First-principles data

crystal; system; theory; remark; Arrhenius activation energy of the reaction from the adsorbed state at 250 °C [eV]; base-10 logarithm of the unimolecular rate constant from the adsorbed state in s⁻¹ at 250 °C; log10 of the rate constant of the reverse reaction in s⁻¹ at 250 °C; log10 of the reactive uptake coefficient at 250 °C
SiOCH model surface of methylated a-SiO2 (2.8 Si-CH3/nm², 1.4 OH/nm²); reaction OH* + iPrOH → OiPr* + H2O (iPrOH = isopropanol), 10 Pa gas pressure, 1.45 nm² cell; transition-state theory on ωB97M-V//r2SCAN+rVV10; "r2SCAN+rVV10 missed its lab check on sticking probabilities; one patch of a glass that a learned potential made; the slab may have a lower form"; 1.32; -1.2; 0.2; -11.1